BiSn$_{8}$ (I4/mmm); r2SCAN meta-GGA; electrons per atom (filled shells, Bi 6p): 3.0; band centre from the Fermi level (filled shells, Bi 6p): -2.99 eV
In$_{8}$CaLi$_{4}$ (I4/mmm); r2SCAN meta-GGA; colour CIELAB (L*): 88; colour CIELAB (a*): 2; colour CIELAB (b*): -1; colour CIELAB (C*): 2
Cr$_{3}$V (Cmcm); r2SCAN meta-GGA; mean Bader basin volume (V): 11.6 Å³; mean Bader basin volume (Cr): 13.3 Å³
TiAuF$_{6}$ (P$\bar{1}$); r2SCAN+U+rVV10; electron mass (at 19° from [101]): 7.3 m_e; electron mass (at 14° from [10−1]): 11 m_e
MoV$_{2}$Se$_{4}$S$_{2}$ (P3m1); r2SCAN+rVV10; gap slope with pressure: -77.2 meV/GPa; theoretical gap slope with log volume: 2.50 eV; theoretical least direct gap slope with log volume: -0.88 eV; log moment slope with log volume: 0.39; hydrostatic bulk modulus: 32.4 GPa
RuFeBa$_{2}$O$_{6}$ (Fm$\bar{3}$m); r2SCAN+U; quadrupole coupling size (O): 5.80 MHz; highest NQR line (O): 1.74 MHz
PuGaO$_{3}$ (Pnma); r2SCAN+U; electrons per atom (filled shells, Ga 4s): 0.4; band centre from the valence band top (filled shells, Ga 4s): -8.16 eV; electrons per atom (filled shells, Ga 4p): 0.7; band centre from the valence band top (filled shells, Ga 4p): -6.07 eV; electrons per atom (filled shells, Pu 6d): 1.1; band centre from the valence band top (filled shells, Pu 6d): -5.05 eV
TlAc(SeO3)2 (R-3); r2SCAN + SOC; r2SCAN gap with the coupling: 3.83 eV
PtBa$_{6}$S$_{5}$ (C2/m); r2SCAN+rVV10; electrons per atom (filled shells, Ba 5p): 6.0; band centre from the valence band top (filled shells, Ba 5p): -11.52 eV; electrons per atom (filled shells, Pt 5d): 9.7; band centre from the valence band top (filled shells, Pt 5d): -0.43 eV; electrons per atom (filled shells, S 3p): 5.5; band centre from the valence band top (filled shells, S 3p): -0.75 eV
Sr5Ge2P6 (Pbam); HSE06 hybrid DFT; theoretical least direct gap: 0.41 eV; theoretical band gap with spin-orbit coupling: 0.30 eV; theoretical least direct gap with spin-orbit coupling: 0.40 eV
CsO8S2Tl (P-3); r2SCAN meta-GGA; electron density of states mass: 1.7 m_e; effective density of conduction states at 300 K: 5.5e+19 per cm³; distance to the next conduction band: 3.86 eV; hole mass: 5.6 m_e; hole density of states mass: 8.9 m_e; effective density of valence states at 300 K: 6.6e+20 per cm³
Mo$_{2}$SrBa$_{3}$O$_{9}$ (P$\bar{3}$m1); r2SCAN+U; nearest neighbours (Mo–O): 1.88 Å; nearest neighbours (Sr–O): 2.39 Å; nearest neighbours (Ba–O): 2.82 Å